Computed values

| crystal | system | method | remark | lowest helium-ion bombardment energy capable of producing the threshold recoil [eV] | lowest neon-ion bombardment energy capable of producing the threshold recoil [eV] | lowest argon-ion bombardment energy capable of producing the threshold recoil [eV] | lowest krypton-ion bombardment energy capable of producing the threshold recoil [eV] | lowest xenon-ion bombardment energy capable of producing the threshold recoil [eV] | minimum electron kinetic energy needed to reach the recoil threshold [keV] |
|---|---|---|---|---|---|---|---|---|---|
| initially bare TiN(100), with N replaced by 2 O at 11.2 per nm² | recoil ejection of O from the surface, O atom 0.08 Å below the topmost atom, with 2 O-Ti bonds to the surface, recoil along the outward surface normal, 0.71 nm² cell, 0 K | r2SCAN molecular dynamics | not checked against measurements; from the kinematics of one elastic head-on hit from behind, so not a sputtering threshold | 17.2 | 11.2 | 13.5 | 20.5 | 28.4 | 74.8 |
| restructured form of amorphous Al2O3 with F | recoil ejection of O from the surface, O atom 1.41 Å below the topmost atom, with 3 O-Al bonds to the surface, recoil along the outward surface normal, 1.11 nm² cell, 0 K | r2SCAN molecular dynamics | not checked against measurements; a learned potential made the glass; from the kinematics of one elastic head-on hit from behind, so not a sputtering threshold | 19.4 | 12.6 | 15.2 | 23.0 | 32.0 | 83.6 |
| initially bare Cu(110), then modified (added Br: 8.4 per nm²) | recoil ejection of Br from the surface, kick along the outward normal to the Br atom, which has 5 Br-Cu bonds to the surface and lies 0.16 Å below the highest atom, 0.72 nm² cell at 0 K | r2SCAN molecular dynamics | this method missed its lab check on differences between elements' cohesive energies; the fragment may still share charge with the slab where its flight was stopped; may be off, as the trajectory didn't conserve energy well; from the kinematics of one elastic head-on hit from behind, so not a sputtering threshold | 17.3 | 4.88 | 3.53 | 3.14 | 3.34 | 104 |
| restructured form of amorphous HfO2 with F | recoil ejection of O from the surface, O atom 2.49 Å below the topmost atom, with 2 O-Hf bonds to the surface, recoil along the outward surface normal, 1.19 nm² cell, 0 K | r2SCAN molecular dynamics | not checked against measurements; a learned potential made the glass; from the kinematics of one elastic head-on hit from behind, so not a sputtering threshold | 19.7 | 12.8 | 15.5 | 23.5 | 32.6 | 85.1 |
| initially clean Mo(110) surface with N at a coverage of 1.2 × 10¹⁴ cm⁻² | recoil ejection of Mo from the surface, outward normal recoil of Mo (10 Mo-Mo, 1 Mo-N surface bonds, depth 1.10 Å below the top atom), cell area 0.84 nm², 0 K | r2SCAN molecular dynamics | this method missed its lab check on differences between elements' cohesive energies; it passes close to another atom; from the kinematics of one elastic head-on hit from behind, so not a sputtering threshold | 61.1 | 16.4 | 11.3 | 9.43 | 9.62 | 314 |
| initially bare cubic TaN(100), then modified (N replaced by O: 7.8 per nm²) | recoil ejection of O from the surface, T = 0 K, cell area A = 0.77 nm², outward recoil ⊥ surface, outermost O bound to 2 substrate Ta atoms | r2SCAN molecular dynamics | not checked against measurements; from the kinematics of one elastic head-on hit from behind, so not a sputtering threshold | 14.1 | 9.15 | 11.1 | 16.8 | 23.3 | 62.0 |
| initially clean Al(110) surface with Br at a coverage of 6.7 × 10¹⁴ cm⁻² | recoil ejection of Al from the surface, outward normal recoil of Al (7 Al-Al, 2 Al-Br surface bonds, depth 2.24 Å below the top atom), cell area 0.90 nm², 0 K | r2SCAN molecular dynamics | this method missed its lab check on differences between elements' cohesive energies; it passes close to another atom; from the kinematics of one elastic head-on hit from behind, so not a sputtering threshold | 20.7 | 9.49 | 9.65 | 12.6 | 16.4 | 104 |
| amorphous SiO2 with 4.1 Si-CH3 per nm² | recoil ejection of Si from the surface, kick along the outward normal to the Si atom, which has 4 Si-O bonds to the surface and lies 5.60 Å below the highest atom, 1.45 nm² cell at 0 K | r2SCAN molecular dynamics | not checked against measurements; it probably has to squeeze past another atom; a learned potential made the glass; from the kinematics of one elastic head-on hit from behind, so not a sputtering threshold | 62.9 | 28.2 | 28.3 | 36.5 | 47.3 | 277 |